DFT results

When AgBiS2 (R-3m) is calculated with r2SCAN meta-GGA, the theoretical direct gap E_g^dir is 1.53 eV.
When LuGeF7 (No. 19) is calculated with HSE06 hybrid DFT, the theoretical direct gap E_g^dir is 8.27 eV.
When CsNaPdP2 (No. 63) is calculated with HSE06 hybrid DFT, the theoretical direct gap E_g^dir is 1.52 eV.
When Rb3KPd2O4 (No. 25) is calculated with HSE06 hybrid DFT, the theoretical direct gap E_g^dir is 3.22 eV.
When In3AsSe3 (No. 160) is calculated with HSE06 hybrid DFT, the theoretical direct gap E_g^dir is 1.37 eV.
We ran HSE06 hybrid DFT on RaTeI (No. 14) and found that its theoretical direct gap E_g^dir is 1.87 eV.
We ran HSE06 hybrid DFT on LiNbO3-type MgSnO3 and found that its theoretical direct gap E_g^dir is 4.36 eV, its volumetric mass density is 5.73 g/cm³ and its decomposition energy ΔE_d (compound minus competing phases) is 13 meV atom⁻¹.
We ran HSE06 hybrid DFT on Ca3CrN4 (No. 114) and found that its theoretical direct gap E_g^dir is 2.16 eV.
When Rb2GeAs2 (No. 72) is calculated with DFT (PBE), the theoretical direct gap E_g^dir is 0.96 eV.
We ran HSE06+D3 on K2Pb2Ge2O7 (No. 147) and found that its theoretical direct gap E_g^dir is 4.39 eV, its volumetric mass density is 5.60 g/cm³ and its decomposition energy ΔE_d (compound minus competing phases) is -34 meV atom⁻¹.
We ran HSE06 hybrid DFT on TbAgSe2 (No. 19) (remark: 4f levels left out) and found that its theoretical direct gap E_g^dir is 2.00 eV.
We ran HSE06 hybrid DFT on TiNF (No. 74) and found that its theoretical direct gap E_g^dir is 2.35 eV, its volumetric mass density is 3.56 g/cm³ and its decomposition energy ΔE_d (compound minus competing phases) is 194 meV atom⁻¹.
We ran HSE06 hybrid DFT on ordered BiI2.5Cl0.5 (No. 8) and found that its theoretical direct gap E_g^dir is 3.14 eV.
We ran HSE06 hybrid DFT on TlAcTe2 (No. 160) and found that its theoretical direct gap E_g^dir is 2.50 eV.
We ran r2SCAN meta-GGA on double perovskite Cs2NaBiF6 and found that its theoretical direct gap E_g^dir is 5.79 eV.
We ran HSE06 hybrid DFT on TlCuHgSe2 (No. 62) and found that its theoretical direct gap E_g^dir is 0.93 eV.